Simulation summary

exchange reaction GeCl4(g) + SiH2Cl2(g) → GeHCl3(g) + SiHCl3(g) | transition-state theory with Eckart tunneling on ωB97M-V//ωB97X-D3(BJ) (remark: not checked against measurements) | log10 of the reaction probability per collision (100 °C, high-pressure limit) -29.1 | log10 of the reaction probability per collision (200 °C, high-pressure limit) -24.1 | log10 of the reaction probability per collision (300 °C, high-pressure limit) -20.9 | log10 of the reaction probability per collision (400 °C, high-pressure limit) -18.6
amorphous WO3 with 4.1 OH per nm² (a model of tungsten's native oxide), reaction Ru(cymene)(chd) → Ru(cymene)* + chd (Ru(cymene)(chd) = (1,3-cyclohexadiene)(p-cymene)ruthenium), 1.46 nm² cell, gas at 10 Pa | transition-state theory on optB88-vdW//r2SCAN+rVV10 (remark: r2SCAN+rVV10 missed its lab check on sticking probabilities; a lower path may exist; an upper limit; from a constrained structure, not a true saddle; one patch of a glass that a learned potential made; with estimated vibrations) | log10 of the reaction probability per collision (250 °C) -8.9
homogeneous gas reaction ZnCl2 + H → ZnCl + HCl (abstraction by H) | transition-state theory with Eckart tunneling on ωB97M-V//ωB97X-D3(BJ) | log10 of the reaction probability per collision (100 °C, high-pressure limit) -5.3 | log10 of the reaction probability per collision (200 °C, high-pressure limit) -4.4 | log10 of the reaction probability per collision (300 °C, high-pressure limit) -3.8 | log10 of the reaction probability per collision (400 °C, high-pressure limit) -3.4
the gas-phase reaction HfCpCl3 + SiF(OH)(OSiH3)2 → Hf(OSiF(OSiH3)2)CpCl2 + HCl, second reactant: a molecular model of a silanol beside a fluoride; surface modeled: silica | transition-state theory with Eckart tunneling on ωB97M-V//ωB97X-D3(BJ) (remark: not checked against measurements; overstated, as the saddle lies below the reactants) | log10 of the reaction probability per collision (100 °C, high-pressure limit) -7.7 | log10 of the reaction probability per collision (200 °C, high-pressure limit) -7.8 | log10 of the reaction probability per collision (300 °C, high-pressure limit) -7.9 | log10 of the reaction probability per collision (400 °C, high-pressure limit) -7.9